DFT results

Within DFT-LDA, the Si_P defect in Zn₂Sn₂PAs₃ [C2] (1 in 4) is found to have a substitutional energy of 1.2 eV. The La_Mo defect in Mg₂Mo₃O₈ [P6₃mc] (1 in 6) was studied in mBEEF (remark: doubtful: the reference from which the result counts may be unsound), where its substitutional energy equals -0.4 eV. The N_Cl defect (site 2 of 4) in Sc₅CCl₈ [C2/m] (1 in 16) was studied in DFT (PBEsol), where its substitutional energy equals 1.5 eV. Within DFT (PBEsol), the Ni_Rh defect in PuRh₂ [Fd3̄m] (1 in 16) is found to have a substitutional energy of 0.2 eV. S substituting for Te (site 3 of 3) in Ag2SnTe3 [Cc] (1 in 18) was studied in DFT-LDA, where its substitutional energy equals -0.7 eV. Within HSE06 hybrid DFT, Zn substituting for Si in Cu3Si [C2/m] (1 in 8) is found to have a substitutional energy of -0.4 eV. The Al_In defect (site 6 of 6) in ZnIn₆GeN₈ [Pm] (1 in 12) was studied in HSE06 hybrid DFT, where its substitutional energy equals -2.9 eV. The W_Sc defect (site 2 of 2) in Sc₄ZnC₂Bi [P6̄m2] (1 in 16) was studied in DFT (PBEsol), where its substitutional energy equals 0.2 eV. Within HSE06 hybrid DFT, the Sn_As defect (site 1 of 4) in Hf₃Ni₄As₄ [P1] (1 in 12) is found to have a substitutional energy of 1.4 eV. The Sb_Sn defect (next to 3 Ge and 1 Sn) in Sn₃Ge₅Si₄ [Cm] (1 in 9) was studied in rMS-RPBEl (remark: doubtful: it includes the strain energy of another functional's geometry), where its substitutional energy equals 0.3 eV. Vanadium incorporated on the chromium sublattice in CrHfCN [Cm] (1 in 8) was studied in r2SCAN+rVV10 (remark: doubtful: it includes the strain energy of another functional's geometry), where its substitutional energy equals -0.6 eV. Within r2SCAN+rVV10, the Sb_Pb defect in MgPbSn₂Te₄ [P2/m] (1 in 4) (remark: doubtful: it includes the strain energy of another functional's geometry) is found to have a substitutional energy of 1.2 eV. Within AM05, the In_Al defect in Ca₂PdAl₃ [R3̄m] (1 in 12) (remark: doubtful: it includes the strain energy of another functional's geometry) is found to have a substitutional energy of 0.0 eV. Within r2SCAN meta-GGA, Cu substituting for Hg in HgMgSeTe [R3m] (1 in 7) is found to have a substitutional energy of 0.8 eV. Hf substituting for Ti in MgScTiS4 [Imma] (1 in 4) was studied in DFT (PBEsol), where its substitutional energy equals -0.6 eV. The Br_Te defect (site 2 of 2) in TaTe₂H [R3m] (1 in 32) was studied in HSE06+D3(BJ) (remark: doubtful), where its substitutional energy equals 0.9 eV. Within SevenNet-l3i5 (machine-learned potential), the Si_Nb defect in NbB₂ [P3̄m1] (1 in 18) is found to have a substitutional energy of 3.8 eV. The Te_Be defect in zincblende BeS (1 in 27) was studied in DFT (PBEsol), where its substitutional energy equals 6.2 eV. Within DFT (PBEsol), the Sc_Ti defect in Be₁₂Ti [I4/mmm] (1 in 4) is found to have a substitutional energy of 0.3 eV. Within vdW-DF3-opt2, Sr substituting for Y in CaYIr4 [F-43m] (1 in 4) is found to have a substitutional energy of 1.6 eV. The Hg_Cu defect in Cu₂GaAlTe₄ [I4̄2m] (1 in 8) was studied in DFT (PBEsol) (remark: doubtful), where its substitutional energy equals 0.5 eV. Within SOGGA11, the Al_Sn defect (next to 4 S and 2 Se) in Hf₂Sn₂S₇Se [Pm] (1 in 4) (remark: doubtful: it includes the strain energy of another functional's geometry) is found to have a substitutional energy of -0.5 eV. Ca substituting for K (site 1 of 2) in K4Ta3NbO12 [R-3m] (1 in 8) was studied in HSE06 hybrid DFT (remark: doubtful: it includes the strain energy of another functional's geometry), where its substitutional energy equals -1.6 eV. The Se_As defect in Cs₂In₂As₂O [C2/m] (1 in 8) was studied in r2SCAN meta-GGA (remark: doubtful: the k-mesh, or the interpolation on it, may be too coarse), where its substitutional energy equals -0.4 eV. Within DFT-LDA, As substituting for P in AlPO4 [Cmcm] (1 in 8) (remark: doubtful: it includes the strain energy of another functional's geometry) is found to have a substitutional energy of 4.3 eV. Within PET-OMat-S (machine-learned potential), the Cd_Na defect in RbNaS [P4/nmm] (1 in 8) is found to have a substitutional energy of 1.7 eV. Within DFT (PBEsol), the Hf_Ca defect in Ca₆Ag₁₆N [Im3̄m] (1 in 12) is found to have a substitutional energy of 1.0 eV. The Cd_Sc defect in ScMnAsO [P4/nmm] (1 in 8) was studied in HSE06 hybrid DFT (remark: doubtful: it includes the strain energy of another functional's geometry), where its substitutional energy equals 4.6 eV. Within r2SCAN+rVV10, Br substituting for Si in diamond cubic Si [Fd-3m] (1 in 54) (remark: doubtful) is found to have a substitutional energy of 2.6 eV. The Zn_Al defect in V₆AlSn [Pm3̄] (1 in 4) was studied in r2SCAN meta-GGA, where its substitutional energy equals 0.6 eV. The Re_In defect in corundum-type In₂S₃ (1 in 12) was studied in PET-OMat-S (machine-learned potential), where its substitutional energy equals 1.4 eV. The Ca_Sr defect (12-fold site) in Ba₁₁Sr₃ [C2/m] (1 in 6) was studied in HSE06 hybrid DFT, where its substitutional energy equals 0.1 eV.